Formula & Symmetry & Theory & Intraband plasma frequency [eV] & Fermi-surface rms average of v$_F$ [×10⁵ m/s] & ρ$_{0λ}$ product [×10⁻¹⁶ Ω m²] & Lowest plasma frequency ω$_p$ [eV] & Maximum plasma frequency [eV] & Product of resistivity and electron mean free path along the most favourable axis [×10⁻¹⁶ Ω m²] \\
\hline
La4RuZn & C2/c & r²SCAN & 1.90 & 2.00 & 29.5 & 1.72 & 2.10 & 24.0 \\